DFT results

## orthorhombic La2ThSi6CN10 (Cmm2, #35)
derived from first-order quasi-harmonic phonons in HSE06 (with r2SCAN's k-mesh correction) results
HSE06-calculated strength of the thermoelastic relaxation at 300 K: 2.25 parts per thousand